Ti(CH₂)Cl₃ on N/Ti-terminated TiN(100) was studied in rev-vdW-DF2 (remark: this method missed its lab check), where its E_form using solid Ti and CH₄, HCl and H₂ gases as references equals -5.58 eV.
Within rev-vdW-DF2, adsorbed CH₃C on Mo(110) (remark: this method missed its lab check) is found to have a formation energy (reference species: CH₄(g), H₂(g)) of 0.72 eV.